Simulation summary

AuBa (No. 62) by WC => density of electronic states g(E) within roughly 0.2 eV on either side of the Fermi level 0.620 states/eV per atom